Calculated properties

- V2GaC [P63/mmc]: PBEsol density of states within about 0.4 eV of the Fermi level 0.560 states/eV per atom
- Ba3Cr2O8 [R-3m], tungsten substituting for chromium, on 1 of 4 sublattice sites: LDA density of states within about 0.4 eV of the Fermi level 0.304 states/eV per atom, spin polarisation near the Fermi level 95.46 %, net spin moment of the cell 4.001 μB, largest spin moment on one atom 1.179 μB
- Fr2AlSb2 [C2/c]: r2SCAN+D3(BJ)-ATM density of states within about 0.4 eV of the Fermi level 0.784 states/eV per atom
- AuCu4In [F-43m], lead substituting for indium, on 1 of 4 sublattice sites: PBEsol density of states within about 0.4 eV of the Fermi level 0.350 states/eV per atom
- Pt2Al3 [P-3m1]: vdW-DF2 density of states within about 0.4 eV of the Fermi level 0.215 states/eV per atom
- MgCu5 [F-43m], neutral Mg-on-Cu antisite (6-fold site), 48-atom cell: HSE06 density of states within about 0.4 eV of the Fermi level 0.280 states/eV per atom
- TiMn7In [Imm2]: vdW-DF-cx (remark: doubtful) density of states within about 0.4 eV of the Fermi level 1.088 states/eV per atom, spin polarisation near the Fermi level 9.21 %, largest spin moment on one atom 2.761 μB
- CaAu8Al4 [C2/m], Ge substituting for Al, 1 in 8: HSE06 density of states within about 0.4 eV of the Fermi level 0.261 states/eV per atom
- TiPt6Sn [P4/mmm]: r2SCAN+D3(BJ)+SOC density of states within about 0.4 eV of the Fermi level 0.399 states/eV per atom
- Zr2VSe6, neutral vanadium on the zirconium site in a sheet, 36-atom host supercell: PBEsol density of states within about 0.4 eV of the Fermi level 0.460 states/eV per atom, spin polarisation near the Fermi level 63.64 %, net spin moment of the cell 5.446 μB, largest spin moment on one atom 1.155 μB
- NbW5Mo2 [I4/mmm], neutral W vacancy (next to 8 W), 32-atom cell: LDA density of states within about 0.4 eV of the Fermi level 0.538 states/eV per atom
- BaZn2AlGe [I4mm], neutral germanium vacancy, 25-atom host supercell: BEEF-vdW density of states within about 0.4 eV of the Fermi level 0.368 states/eV per atom
- Sc4AsTe3 [I4/mmm], P substituting for Te (site 1 of 2), 1 in 12: LDA density of states within about 0.4 eV of the Fermi level 0.590 states/eV per atom
- CaHfCu4Al2 [P-6m2]: PBEsol density of states within about 0.4 eV of the Fermi level 0.444 states/eV per atom
- Mg14YSn [P-6m2], neutral magnesium vacancy (next to 10 Mg and 2 Y), 32-atom host supercell: AM05 density of states within about 0.4 eV of the Fermi level 0.542 states/eV per atom
- CaPt3Cu2 [P6/mmm]: PBEsol density of states within about 0.4 eV of the Fermi level 0.588 states/eV per atom
- δ-AuSn [P63/mmc], Si substituting for Au, 1 in 16: r2SCAN+D3(BJ)-ATM density of states within about 0.4 eV of the Fermi level 0.344 states/eV per atom
- In3N2P [P3m1], Pb substituting for In (site 3 of 6), 1 in 18: HSE06 density of states within about 0.4 eV of the Fermi level 0.069 states/eV per atom
- LaRh2P2 [I4/mmm], neutral rhodium vacancy (5-fold site), 30-atom host supercell: PBEsol density of states within about 0.4 eV of the Fermi level 0.420 states/eV per atom
- Au2CuIn [I-4m2], lead substituting for indium, on 1 of 9 sublattice sites: r²SCAN density of states within about 0.4 eV of the Fermi level 0.278 states/eV per atom
- HfCuSn [I4/mmm], bismuth substituting for tin, on 1 of 10 sublattice sites: r2SCAN+rVV10 density of states within about 0.4 eV of the Fermi level 0.319 states/eV per atom
- Sc3Cu2Zn3 [P-62m], aluminum substituting for zinc, on 1 of 9 sublattice sites: vdW-DF-C09 density of states within about 0.4 eV of the Fermi level 0.794 states/eV per atom
- Zr3TiAu4In8 [I4/mmm]: r²SCAN density of states within about 0.4 eV of the Fermi level 0.433 states/eV per atom, energy of mixing from TiAuIn2 and ZrAuIn2 in the P4/mmm structure 4.117 meV/atom
- Mg2PtGaO6 [R3], germanium substituting for gallium, on 1 of 4 sublattice sites: r²SCAN density of states within about 0.4 eV of the Fermi level 0.391 states/eV per atom